[MACE-MPA-0 (machine-learned potential)] tetragonal ordered CdSe0.25Te0.75 in P4/mmm, No. 123: cell volume per atom = 27.8 Å³/atom
[EAM (force field)] orthorhombic PdPtFe2 in Cmmm, No. 65, pressure: 2 GPa: cell volume per atom = 12.8 Å³/atom